PBEsol on HSE06 geometries predicts that the Ca_Al-Cl_O associate in α-aluminium oxide in R-3c, No. 167 (charge +1, spin 1/2, about C1 symmetry, nucleus: O with 4 Al at 1.84 to 1.98 Å, 2.76 Å from the atom with the most spin) has a ¹⁷O isotropic hyperfine coupling constant of -2.49 MHz, a ¹⁷O anisotropic HFCC A_aniso (A∥ = A_iso + 2A_aniso) of -5.78 MHz, a quadrupolar coupling constant χ of oxygen-17 of 1.93 MHz and a net unpaired spin inside the atomic Voronoi polyhedron of 0.034 electrons.
PBEsol on HSE06 geometries predicts that the C_O-Ca_Hf associate in m-hafnium dioxide (charge -1, spin 1/2, on the O site with 3 Hf at a mean 2.08 Å, about C1 symmetry, nucleus: O with 3 Hf at 2.05 to 2.09 Å, 2.76 Å from the atom with the most spin) has a ¹⁷O isotropic hyperfine coupling constant of -10.6 MHz, a ¹⁷O anisotropic HFCC A_aniso (A∥ = A_iso + 2A_aniso) of -5.09 MHz and a net unpaired spin inside the atomic Voronoi polyhedron of 0.034 electrons.
HSE gives the Nb_Zr-Si_Zr associate in monoclinic zirconium oxide in P21/c, No. 14 (charge -1, spin 1, about C1 symmetry, nucleus: O with 3 Zr at 2.13 to 2.25 Å and 1 Nb at 2.21 Å, 2.21 Å from the atom with the most spin) a ¹⁷O isotropic hyperfine coupling constant of 1.75 MHz, a ¹⁷O anisotropic HFCC A_aniso (A∥ = A_iso + 2A_aniso) of 1.48 MHz, a quadrupolar coupling constant χ of oxygen-17 of -0.97 MHz, an EFG asymmetry parameter η of 0.42, a net unpaired spin inside the atomic Voronoi polyhedron of 0.055 electrons and an integrated s spin density inside the atomic PAW sphere of -0.001 electrons.
HSE gives S on O's site next to a vacancy of O in α-quartz SiO2 in P3221 (charge +1, spin 1/2, about C1 symmetry, nucleus: O with 2 Si at 1.61 Å, 1.61 Å from the atom with the most spin) (remark: this charge is never the stable one) a ¹⁷O isotropic hyperfine coupling constant of -51.2 MHz, a ¹⁷O anisotropic HFCC A_aniso (A∥ = A_iso + 2A_aniso) of -7.99 MHz, a quadrupolar coupling constant χ of oxygen-17 of -5.31 MHz, an EFG asymmetry parameter η of 0.10, a net unpaired spin inside the atomic Voronoi polyhedron of 0.052 electrons and an integrated s spin density inside the atomic PAW sphere of 0.006 electrons.